When MgHg2STe2 [#8] is calculated with PET-OMAD-S (machine-learned potential), the Hill shear modulus is 12.40 GPa, the Young's modulus E in the Hill approximation is 33.90 GPa, the polycrystalline Poisson's ratio ν (Hill average) is 0.366, the isotropic aggregate V_P is 3.022 km/s, the shear sound speed (polycrystalline) is 1.387 km/s and the elastic-constant Debye temperature T_D is 148.8 K. We ran r²SCAN on Sr4MgSe5 [I4/mmm] and found that its m_h* (harmonic average over directions) is 0.550 m_0. When C8H7SbTe2 [P21] (-0.5% biaxial strain in the (001) plane) is calculated with r2SCAN+D3(BJ), the calculated band gap E_g is 0.68 eV. We ran DFT-LDA on Hf2IrRhPd2Ga2 [#115] and found that its average DOS within approximately ±0.2 eV of the Fermi level is 0.595 states/eV per atom. We ran r2SCAN+D3(BJ)-ATM on C10H10Cl2HgN6O2 [P-1] (remark: doubtful) and found that its conduction-band effective mass is 6.28 m_0. We ran r²SCAN on sodium chloride [#160] (-1.5% biaxial strain parallel to (11-20)) and found that its unit cell dimension a is 4.384 Å, its cell length c is 40.81 Å, its mass per unit volume is 1.683 g/cm3, its average nearest-neighbor distance is 2.657 Å, its shortest center-to-vertex distance in the Cl coordination polyhedron is 2.647 Å and its d_max from Cl to its first coordination shell is 2.688 Å. In the lab, unstrained NaCl (face-centred cubic, Fm-3m) shows a density of 2.16 g/cm³. We ran SevenNet-l3i5 (machine-learned potential) on ZrPt2S3Se3 [P3m1] (remark: doubtful: it includes the strain energy of another functional's geometry) and found that its formation enthalpy is -0.69 eV per atom. We ran TM on BaMnOsO6 [P312] (spins up-up-down) and found that its total magnetic moment per atom is 0.11 μ_B/atom.